r2SCAN run on SmHfZr₄GeNbO₁₆(122) [P222₁] finished: surface energy σ = 1.35 J m-2
PBEsol run on Li3NiIr5Zn [Cm], (101) surface, no spin finished: surface energy σ = 1.91 J m-2
r²SCAN+rVV10 run on ordered Zr₀.₇₅Ti₀.₂₅O₂(21-3) [P2₁/c] finished: surface energy σ = 1.46 J m-2
r²SCAN+rVV10 run on OsAsSe(100) [P2₁/c] finished: surface energy σ = 1.21 J m-2
r2SCAN run on Mn₃VTa₂(10-10) [P-3m1], spin polarisation off finished: surface energy σ = 3.55 J m-2
r²SCAN+rVV10 run on Sn₂Zn₃P₄Te(113) [F222] (remark: may be polar) finished: surface energy σ = 0.89 J m-2
r2SCAN run on IrOsRe₈(100) [Amm2] finished: surface energy σ = 2.86 J m-2
r²SCAN+rVV10 run on HfBaSe₃(10-10) [P6₃/mmc] finished: surface energy σ = 0.34 J m-2
r2SCAN run on SrTi2O5 [Cmmm], (101) surface finished: surface energy σ = 0.90 J m-2
r2SCAN run on In₂Nb₃ZrC₂(10-10) [P3m1] finished: surface energy σ = 1.82 J m-2
r²SCAN+rVV10 run on TlCu3In6SiTe13 [P1], (011) surface (remark: may be polar) finished: surface energy σ = 0.43 J m-2
r²SCAN+rVV10 run on FeSeS [Pbca], (001) surface, no spin finished: surface energy σ = 1.17 J m-2